## Sr-Ga compound Sr2Ga3 (Fdd2), (100) slab, 15.6 Å film
PBEsol results
work function: 2.63 eV

## Cd4SSe3 (Amm2)
MACE-MPA-0 (machine-learned potential) results
V/N: 29.2 Å³ per atom

## Ca2SnO4 (dicalcium stannate) (Pbam), In substituting for Ca (In(Ca)), 1 in 8
BLYP results
remark: doubtful: it includes the strain energy of another functional's geometry
substitution energy E_sub: 5.13 eV

## Ca-Mg-Ag-Ga compound CaMgAgGa (F-43m), Au substituting for Ag (Au(Ag)), 1 in 8
optPBE-vdW results
DOS near EF (about ±0.4 eV): 0.447 states/eV per atom

## BaCuGa2 (Cmcm)
r2SCAN results
Debye temperature from elastic constants: 244.8 K

## HoVO4 (I41/amd), (100) surface, 7.1 Å film
SevenNet-0 (machine-learned potential) results
specific surface energy: 0.51 J/m^2

## V2Al3 (P4/m), (110) surface, 8.5 Å film
PBEsol results
computed bandgap energy: 0.00 eV

## Co3Ga2 (P4/mmm), (110) surface, 5.9 Å film
HSE03 results
remark: doubtful: the cells may be in different spin or electronic states, so their differences needn't come from the stated change
DOS near EF (about ±0.2 eV): 0.240 states/eV per atom
near-EF spin polarization: 7.89 %
max. atomic spin moment ms: 2.111 μ_B